Calculated properties

[LDA] Co2Sn3Si in Pn-3m (remark: doubtful: the cell and its end members may not have kept one structure): energy relative to the composition-weighted average of CoSi2 and CoSn2 in their Fm-3m forms = 133.1 meV per atom